Computed values

TlAgS (Pnma, orthorhombic) by DFT (r2SCAN) → atomic volume 24.3 Å3/atom
Ho3Fe4Ge4 (Immm) by DFT (r2SCAN) (remark: 4f moments left out) → largest atomic magnetic moment 2.66 μB, saturation magnetization 0.00 T, magnitude of the spin polarisation P at the Fermi energy 0.00 %, lowest energy among non-FM spin configurations, referenced to FM -81 meV per magnetic atom
1T-SiS2 (P-3m1), (0001) surface by DFT (r2SCAN) → E_vac − E_VBM 6.78 eV
B1 yttrium bismuthide by DFT (r2SCAN) → formation energy from the elements -1.13 eV per atom [measured: formation enthalpy = -44 kcal/mol (NaCl type)]
LiPr4IrO8 (Cmmm, orthorhombic) by r²SCAN with the gap of HSE06, with independent particles → extinction coefficient k of the film at 365 nm 0.12, optical constant n of the film at a wavelength of 365 nm 2.35
triclinic CuWO4 (P-1) by DFT (r2SCAN) → magnetic moment 0.00 μB per atom
Hg2PbSiP4 (I-4) by DFT (r2SCAN) → electron-phonon coupling strength calculated with r2SCAN at a hole concentration of 0.05 per atom 0.353, logarithmic average phonon frequency ω_log at 0.05 holes per atom in r2SCAN 13.2 meV, r2SCAN-based critical temperature for superconductivity in anisotropic theory under p-type doping of 0.05 holes per atom 0.2 K, SC transition temperature (r2SCAN, hole-doped, 0.05 h⁺/atom) 0.2 K
Ta3Te2 (I4/mmm, tetragonal) by r²SCAN+D4 (remark: with spin-orbit coupling) → ΔE vs. competing phases 32 meV atom⁻¹
Lu3PtAl3Ge2 (P-62m, hexagonal) by r²SCAN+rVV10, from the optical spectrum → free-carrier plasma energy 3.38 eV
CdZn4Se5 (I-4m2) by perturbation theory (r²SCAN) → ε_inf specified in the AMSET settings 6.4
Fe5Pd4 (I4/mmm, tetragonal) by DFT (r2SCAN) → density ρ 9.57 g/cm³, ΔE vs. competing phases 44 meV atom⁻¹, cohesion energy 4.48 eV per atom, N(E_F) 0.72 per eV per atom
SrGa2P2 (R-3m, rhombohedral) by DFT (r2SCAN) → lattice thermal conductivity along the a axis at room temperature from the Boltzmann transport equation with r2SCAN 11.63 W/m·K, component of the lattice thermal conductivity tensor along b at room temperature (DFT-r2SCAN, BTE) 11.63 W/m·K, r2SCAN BTE lattice thermal conductivity along c at room temperature 9.88 W/m·K, phonon mean-free-path at a normalised accumulated thermal conductivity of 0.5 at room temperature (Peierls–Boltzmann equation, r²SCAN) 51.9 nm, direction-averaged phonon thermal conductivity of the isotopically pure crystal at room temperature from the Boltzmann transport equation with r2SCAN 11.27 W/m·K, four-phonon scattering fraction for heat-carrying modes at room temperature from the Boltzmann transport equation with r2SCAN 6.7 %
Cs2CdSnTe4 (I-42m, tetragonal) by DFT (r2SCAN) → magnetic moment 0.00 μB per atom
CaCd7O8 (P-6m2, hexagonal), temperature: 300 by hybrid DFT (HSE06) → κ_L along the highest-κ_L direction (BTE, HSE06, 300 K) 16.94 W/m·K, directionally averaged lattice thermal conductivity κ_L of the isotopically pure crystal at room temperature from the HSE06 phonon BTE 11.85 W/m·K, relative contribution of four-phonon processes to the scattering of heat-carrying modes at room temperature, from the Boltzmann transport equation with HSE06 12.2 %, HSE06 BTE mean free path Λ_50 at 50% thermal conductivity accumulation at room temperature 123.1 nm, lattice thermal conductivity along the a axis at room temperature from the Boltzmann transport equation with HSE06 9.04 W/m·K, lattice contribution to the thermal conductivity along b at room temperature (Boltzmann transport, HSE06 hybrid functional) 9.04 W/m·K
Ti2V2O7 (P-1) by DFT (r2SCAN) → magnetic moment 0.00 μB per atom
tantalum nitride (P-62m, hexagonal) by derived from Eliashberg theory (on r²SCAN's linear response, with PBEsol's spin-orbit correction) → clean-limit depairing current density 0.00 MA/cm²